orthorhombic LiSbS₂ (Pmmm), at 4 GPa; DFT-LDA; near-Fermi-level density of states (DOS, window half-width ≈ 0.2 eV): 0.363 states/eV per atom; average v_F: 5.415 10⁵ m/s
rhombohedral Rb₂MgFeF₆ (R3̄m); r2SCAN meta-GGA; magnetization M: 0.40 Bohr magnetons per atom